Crystal  System  Method  Remark  Result
gas-phase silyl group transfer between Ti(CH3)Cl3 and Si2Cl6 producing Ti(SiCl3)(CH3)Cl2 and SiCl4  -  ωB97X-D3(BJ)  -  reaction entropy at 298 K and 1 bar 11.8 J/(mol K); zero-point contribution to the reaction enthalpy -3.1 kJ/mol
gas-phase ligand-exchange reaction RuH(O)F3 + SiH4 → RuH2(O)F2 + SiH3F  -  ωB97X-D3(BJ)  a species has a lower, rearranged form  reaction entropy at 298 K and 1 bar 16.9 J/(mol K); zero-point contribution to the reaction enthalpy 2.7 kJ/mol
gas-phase ligand-exchange reaction GeH2(CH2CH3)2 + Zn(C2H5)2 → GeH(CH2CH3)3 + ZnH(C2H5)  -  ωB97X-D3(BJ)  -  reaction entropy at 298 K and 1 bar -16.2 J/(mol K); zero-point contribution to the reaction enthalpy -0.9 kJ/mol
the gas-phase abstraction Cu(iPr-amd) + H → Cu(CH3CH(CH2)NC(CH3)NCH(CH3)CH3) + H2  iPr-amd: N,N'-diisopropylacetamidinate  ωB97X-D3(BJ)  -  reaction entropy at 298 K and 1 bar 11.1 J/(mol K)
the gas-phase addition Mo((CH3)3CN)2Cl2 + Si2H6 → Mo(SiH3NC(CH3)3)((CH3)3CN)(SiH3)Cl2  -  ωB97X-D3(BJ)  -  reaction entropy at 298 K and 1 bar -185.4 J/(mol K); zero-point contribution to the reaction enthalpy 12.3 kJ/mol
gas-phase ligand-exchange reaction RuHF4 + AlH3 → RuH2F3 + AlH2F  -  ωB97X-D3(BJ)  a species has a lower, rearranged form; a species is a high-lying doublet, not what would really form  reaction entropy at 298 K and 1 bar 22.7 J/(mol K); zero-point contribution to the reaction enthalpy 7.5 kJ/mol
the gas-phase protolysis SiCl4 + CH3C(O)OH → SiCl3OC(CH3)(O) + HCl  -  ωB97X-D3(BJ)  -  reaction entropy at 298 K and 1 bar -11.3 J/(mol K); zero-point contribution to the reaction enthalpy -11.7 kJ/mol
the gas-phase ligand exchange SnCl2 + Al(N(CH3)2)3 → Sn(N(CH3)2)Cl + Al(N(CH3)2)2Cl  -  ωB97X-D3(BJ)  -  reaction entropy at 298 K and 1 bar 15.0 J/(mol K); zero-point contribution to the reaction enthalpy 1.5 kJ/mol